Compound  Symmetry  System  Theory  Remark  Result
Ir4Ni2Pd3  Immm  -  r²SCAN+rVV10  -  density of states N(E) averaged over approximately E_F ± 0.4 eV 1.406 states/eV per atom; mixing energy relative to Ir₄Ni₅ and Ir₄Pd₅ in the I4/mmm structure 33.15 meV per atom
AgScTe₂  R3m, rhombohedral  (112̄0) slab, 6.3 Å film  DFT-LDA  -  electron affinity χ 4.7 eV
Mg₃S₅Te₃Zn₅  P3m1, trigonal  Sb replacing S (Sb_S) (site 5 of 5), 1 in 15  mBEEF  doubtful: it includes the strain energy of another functional's geometry  substitutional energy 2.5 eV
GaPtSc₄Zn₂  R3̄m, rhombohedral  -  r²SCAN+SOC  -  density of states N(E) averaged over approximately E_F ± 0.4 eV 0.510 states/eV per atom
NbS₁₀Sn₂Ti₂  C2/m, monoclinic  two-dimensional crystal, 2 layers  DFT-LDA  doubtful: the cells may differ in a second way, such as a distortion that only some of them made, so their differences needn't come from the stated change  density of states N(E) averaged over approximately E_F ± 0.2 eV 0.165 states/eV per atom
Ga₅In₂Sb₇  P1, triclinic  Sn replacing Sb (Sn_Sb) (site 5 of 7), 1 in 14  HSE06 hybrid DFT  -  calculated largest eigenvalue gap in the neighborhood of the Fermi level 0.353 eV; calculated ε(lowest unoccupied) − ε(highest occupied) 0.000 eV
Al₃As₃GaP  Pmm2, orthorhombic  -  GW (G₀W₀@HSE06)  -  calculated largest eigenvalue gap in the neighborhood of the Fermi level 1.906 eV; calculated ε(lowest unoccupied) − ε(highest occupied) 1.906 eV
GeMn₂S₄  Fd3̄m, cubic  neutral S vacancy (V_S), 28-atom cell  HSE06 hybrid DFT  -  density of states N(E) averaged over approximately E_F ± 0.4 eV 0.111 states/eV per atom; near-E_F spin polarization 75.15 %; total magnetization of the cell 39.8 μB; largest on-site spin moment 4.492 μB
Li₂O₄Se  P4₁22, tetragonal  -  GGA-PBEsol  -  ρ 3.815 g/cc; average distance from each atom to its closest neighbor 1.819 Å; a 5.875 Å; c lattice constant 7.912 Å; Se–neighbour distance averaged over the 6 closest atoms 1.839 Å
CO₈Si₃  C2, monoclinic  -  HSE06 hybrid DFT  -  mixing energy relative to SiO₂ and CO₂ in the P1 structure 45.58 meV per atom
Co₂Ga₂Ge  P3̄m1, trigonal  (101̄0) slab, 3.4 Å film  PBEsol+DMFT  -  maximum long-time d-shell magnetic moment in the paramagnetic phase 0.353 μB; largest instantaneous d-shell magnetic moment 1.438 μB; quasi-particle mass in units of the bare band mass 1.511
La₃N₂S  P3̄m1, trigonal  -  HSE12s  -  density of states N(E) averaged over approximately E_F ± 0.4 eV 0.214 states/eV per atom